formula, symmetry, case, expt., functional, result
tetragonal Ni₂RhAu₂Zn₃Ga, I4mm, -, -, DFT-r2SCAN, bulk modulus K 165 GPa
hexagonal B₆O₃N₄, P-62m, -, -, DD-RSH-CAM, offset of the lowest direct gap above the band gap calculated with DD-RSH-CAM 0.03 eV
monoclinic Mo₂P₂O₇, C2/c, -, -, r2SCAN+U, volumetric mass density 3.94 g/cm³; decomposition energy ΔEd (compound minus competing phases) 148 meV/atom
AgPdF6, P-1, -, -, DFT-r2SCAN, modulus of rigidity 15 GPa; elastic modulus (E) 40 GPa
tetragonal copper indium gallium sulfide (Cu₂InGaS₄), I-4, (102) facet, -, r2SCAN+rVV10, surface formation energy 0.74 J/m2
zinc blende HgS, -, -, "formation enthalpy = -53.6 kJ/mol (black, cubic)", HSEsol, E_f -0.27 eV per atom
orthorhombic PdPt₂Ag₁₂Au₂₁ intermetallic, Pmmm, -, -, DFT-r2SCAN, volume per atom 17.2 Å³/atom
tetragonal bismuth nickel sulfide (Bi₂Ni₉S₈), P4/mmm, (201) facet, -, DFT-r2SCAN, r2SCAN molecular adsorption energy of H₂ -0.07 eV
rhombohedral magnesium scandium telluride (MgSc₂Te₄), R-3m, -, -, DFT-HSE06, calculated Eg 1.59 eV
monoclinic lanthanum manganese tantalum oxide (La₂MnTaO₆), P2₁/c, -, -, DFT-r2SCAN, net spin moment 0.40 μB per atom
orthorhombic NaLiAl₃SbTe₄, Amm2, -, -, r2SCAN+rVV10, E_f -0.67 eV per atom
monoclinic Fe₃CoGa intermetallic, Cm, -, -, DFT-r2SCAN, modulus of rigidity 79 GPa; elastic modulus (E) 204 GPa